Simulation summary

harmonic transition-state theory on rev-vdW-DF2 predicts that the reaction Ir(CH2CHCHCH)(Cp)* → Ir(Cp)* + CH2CHCHCH* on Ir(100) (remark: this method missed its lab check on barriers) has a log10(k_1/s⁻¹), forward step, T = 200 °C of 9.0, a log10(k_1/s⁻¹), forward step, T = 300 °C of 9.7, a log10(k_1/s⁻¹), forward step, T = 400 °C of 10.2 and a log10 of the reverse rate constant in s⁻¹ at 300 °C, per site at unit coverages of 2.3.
r²SCAN+rVV10 gives polar o-Hf₀.₂₅Zr₀.₇₅O₂ with 6.25% of the cations replaced by Sr and 3.12% of the O sites left vacant as compensation (stress-free, Zr₂₃Hf₇Sr₂O₆₂ SQS supercell, one configuration) a volume per cation of 34.22 Å^3 and an average polar distortion amplitude per anion, measured from the fluorite positions of 0.278 Å.
HSE06 gives a zirconium substitutional on yttrium in cubic yttrium oxide (Ia3̄, #206) (charge 0, spin 1/2, on the Y site with 6 O at a mean 2.28 Å, about C3 symmetry, nucleus: O with 1 Zr at 2.17 Å and 3 Y at 2.26 to 2.32 Å, 2.17 Å from the atom with the most spin, mean of 3 alike) a ¹⁷O isotropic hyperfine coupling constant of -6.54 MHz, an anisotropic part b of the ¹⁷O hyperfine interaction (A∥ = a_iso + 2b) of -3.64 MHz, a ¹⁷O quadrupolar coupling constant C_Q of -0.91 MHz, a η_EFG of 0.49, a Voronoi spin population of the atom of 0.058 electrons and a site-projected net spin of s character (PAW sphere) of 0.001 electrons.
HSE06 on r²SCAN geometries predicts that a Zn atom (bonded to 4 O; 3.97 Å from the defect) at an O vacancy holding one H (charge +1; as H on metal; the missing O was bonded to 3 In; nearest metals In at 2.0 Å, In at 2.3 Å, In at 2.4 Å, In at 3.1 Å and In at 3.2 Å) in amorphous In-Zn oxide (In:Zn = 2:1) (remark: such values missed their lab check; a learned potential made the glass; the structure isn't a minimum in HSE06) has a ⁶⁷Zn quadrupolar coupling constant C_Q of -12.4 MHz.
ωB97X-D3(BJ) gives the reactant complex of the gas-phase protolysis MoHCp(CO)3 + HCOOH → MoH(HCOO)(CO)3 + CpH (singlet) an interatomic distance R(Mo-C) for the bond cleaved during the reaction of 2.30 Å, a Mayer bond order (MBO) of the Mo–C bond cleaved during the reaction of 2.05, an interatomic distance R(H-O) for the bond cleaved during the reaction of 0.98 Å, a Mayer bond order (MBO) of the H–O bond cleaved during the reaction of 0.91, a Mo-O internuclear distance for the bond formed in going from reactants to products of 4.05 Å and a bond order (Mayer) of the Mo–O bond formed on going from reactants to products of 0.00.
rev-vdW-DF2 predicts that the reaction Ni(Me-amd)2* → Ni(Me-amd)* + Me-amd* on Ni(111) (Me-amd: N,N'-dimethylacetamidinate) (remark: this method puts whole depositions too far uphill) has a reaction energy relative to isolated adsorbed species, without coadsorbate interactions of 0.27 eV.
HSE06 on r²SCAN geometries gives an H atom (of a hydroxyl; nearest O at 0.987 and 1.75 Å; its O has Ga at 1.93 Å (which has 5 O), In at 2.23 Å (6 O)) at interstitial H (charge +1; as a hydroxyl; nearest metals Ga at 2.4 Å, In at 2.6 Å, Ga at 2.7 Å, Ga at 3.1 Å and Ga at 3.2 Å) in amorphous In-Ga-Zn oxide (In:Ga:Zn = 3:2:1) (remark: such values missed their lab check, which had only other elements; a learned potential made the glass; includes a lasting rearrangement of the glass) a C_Q(²H) of 0.226 MHz and a quadrupolar asymmetry of 0.10.
r²SCAN-D4/SMD//B3LYP-D4 gives the aqueous cleavage of the In-O bond of [In(OH)3-OSi(OH)3]⁻ (a cluster model of a silicate of In) by HF (3 further explicit waters, etchant at 1 mol/L, a path on which the metal first binds the new group) (remark: this method missed its lab check; includes the metal's uptake of water; the metal may hold too few waters; forms with a further bridge, which can be much lower, were left out) a product-complex free energy at 25 °C, referenced to the free reactants of -37.1 kJ mol⁻¹.
r²SCAN+rVV10//rev-vdW-DF2 predicts that RhCp(CO)2 adsorbed on Rh(211) precovered with 11.2 H per nm² (lateral cell area: 1.78 nm²) (remark: the same calculation in rev-vdW-DF2 missed its lab check on clean surfaces; an adsorbate's ring lies on the surface, and has nearly left its metal; a bond is so stretched that an adsorbate may be little more than its pieces; it may split as it lands; the slab's lower magnetic state isn't used) has an adsorption energy relative to that on the clean surface (positive = destabilized) of 1.08 eV.
HSE06 predicts that N_i near the SiO₂/Si₃N₄ interface (1.1 Å from interface 2 on the a-SiO₂ side, q = +1: 1 N + 1 Si neighbours, q = -3: 3 Si neighbours) (remark: one site in one model; its depth differs with its charge; this method missed its lab check) has a trap energy E_T − E_V for the +1/-1 transition, with respect to the a-Si₃N₄ valence band of 0.65 eV, an energy from the +1/-1 transition level up to the amorphous Si₃N₄ CBM of 3.80 eV, a trap energy E_T − E_V for the +1/-1 transition, with respect to the a-SiO₂ valence band of 2.98 eV and an energy from the +1/-1 transition level up to the amorphous SiO₂ CBM of 4.49 eV.
rev-vdW-DF2 predicts that solid Pr(C2H12B2N)3 (C2H12B2N has SMILES [BH3-][N+]([BH3-])(C)C) (polymeric chains, space group P21/c, 4 formula units in the primitive cell) has a lowest optical phonon frequency at q = 0 of 24 1/cm.
PBEsol on r²SCAN geometries gives vacancy-mediated zirconium diffusion in hafnium nitride (HfN) (Fm3̄m, #225) (Hf sublattice, paired with V_Hf, rich limits at the elemental references or the onset of spontaneous vacancy formation, other compounds not considered) (remark: the same calculation in r2SCAN missed its lab check; diffusion in real samples may be far faster) a Hf-rich activation energy for diffusion via equilibrium vacancies of 6.80 eV and a N-rich activation energy for diffusion via equilibrium vacancies of 4.90 eV.